Crystal	Symmetry	Case	Functional	Remark	Δγ per 1% of sites (dilute random solution estimate) [mJ/m²]
platinum	No. 225	Rh substituting for Pt at an intrinsic stacking fault (ISF) on (111)	r2SCAN	this method missed its lab check; this method probably overstates the magnetism	-1.6